Calculated properties

We ran r²SCAN molecular dynamics on the recoil ejection of HfF from the surface of rearranged form of amorphous HfO2 with F, then modified (O replaced by 2 F: 0.8 per nm²) (kick along the outward normal to the group HfF as a whole, which has 2 Hf-O and 5 Hf-F bonds to the surface and whose Hf lies 1.77 Å below the highest atom, 1.19 nm² cell at 0 K, one trajectory after a recoil of 16.41 eV, the departing fragment being the kicked atoms with any ligands that hung on them, less any that have broken away) (remark: may be off, as the trajectory didn't conserve energy well; a learned potential made the glass) and found that its restoring force on the departing fragment at 14.38 fs is 5.11 eV/Å, its restoring force on the departing fragment at 26.65 fs is 6.67 eV/Å, its restoring force on the departing fragment at 42.41 fs is 6.45 eV/Å, its restoring force on the departing fragment at 62.38 fs is 3.72 eV/Å, its restoring force on the departing fragment at 84.28 fs is 2.86 eV/Å and its restoring force on the departing fragment at 110.31 fs is 1.19 eV/Å.